compound  theory  remark  fragmentation energy at 0 K [eV]
RhCl(OH)⁺ → OH⁺ + RhCl (gas phase)  ωB97M-V//ωB97X-D3(BJ)  not checked against measurements  6.09
the gas-phase dissociation Al(CH2tBu)Cl2⁺ → Al(CH2tBu)Cl⁺ + Cl  ωB97M-V//ωB97X-D3(BJ)  not checked against measurements  2.25
gas-phase dissociation Sb(OEt)3⁺ (rearranged) → Sb(OEt)2 + OEt⁺ (rearranged)  ωB97M-V//ωB97X-D3(BJ)  not checked against measurements  1.08
gas-phase fragmentation pathway [GaCl]⁺ → [Cl]⁺ + Ga  ωB97M-V//ωB97X-D3(BJ)  not checked against measurements  7.81